With r2SCAN+rVV10, we obtain for the reaction O-WF5* + iPrOH → O-WF4(OiPr)* + HF (co-reactant's ligand exchange; following O-H* + WF6 → O-WF5* + HF; the grafted W is bonded to one O of the surface) on α-cristobalite SiO$_2$(101) with a single-silanol surface concentration of 4.9 × 10¹⁴ cm⁻² (1.63 nm² surface cell) (remark: charges from the smooth valence density) a Bader atomic charge on the reacting W centre at the saddle point of 3.32 e, a Bader atomic charge on the reacting F centre at the saddle point of -0.72 e, a Bader atomic charge on the reacting O centre at the saddle point of -1.11 e and a Bader atomic charge on the reacting H centre at the saddle point of 0.72 e.